According to r²SCAN, MnNiIr2 (P-6m2) has a density of 15.60 g/cm³, an energy above competing phases of 119 meV/atom, a cohesive energy of 5.66 eV/atom and a states at Fermi level of 0.93 per eV per atom.

At the r²SCAN+rVV10 level, monoclinic AgSbS₂ (#15) shows an energy of formation of -0.25 eV/atom. Measurements on AgSbS2 (phase not stated) find a formation enthalpy of -103 kJ/mol, or -0.267 eV/atom (298 K, EMF).

According to DD-r²SCANH with spin-orbit coupling, cubic Ba₂ZrGeO₆ (#225) has an excess of the least direct gap over the band gap by DD-r2SCANH of 0.00 eV.

At the r²SCAN level, Sc3Ir10Ga7 (C2/m) shows a density of 14.52 g/cm³, a cohesive energy of 5.85 eV/atom and a states at Fermi level of 0.22 per eV per atom.

According to PBE, rhombohedral Be₇B₂C₃ (#160) has a theoretical least direct gap of 2.59 eV.

According to r²SCAN, cubic TaRh₃H (#221) has a density of 13.60 g/cm³, an energy above competing phases of 14 meV/atom, a cohesive energy of 5.83 eV/atom and a states at Fermi level of 0.57 per eV per atom.

According to PET-MAD, harmonic (on a structure that the potential relaxed and DFT didn't), monoclinic Li₂ZnSiS₄ (#7) has a lowest optical phonon at Γ (negative if imaginary) by a learned potential of 74 cm⁻¹, a highest phonon at Γ without the LO shift by a learned potential of 526 cm⁻¹, a lowest phonon among the waves that double the cell (negative if imaginary) by a learned potential of 60 cm⁻¹, a most imaginary phonon (negative, or 0 if there is none) by a learned potential of 0 cm⁻¹, a top of the phonon spectrum by a learned potential of 548 cm⁻¹ and a mean phonon frequency by a learned potential of 274 cm⁻¹.

According to HSE06, rhombohedral Ba₂BiSbO₆ (#148) has a theoretical least direct gap of 4.03 eV, a density of 7.46 g/cm³ and an energy above competing phases of -10 meV/atom.